formula & symmetry & theory & cell volume per atom [A^3/atom] \\
\hline
Ti$_4$AuGeN$_2$ & P-6m2, no. 187 & DFT-r2SCAN & 13.0 \\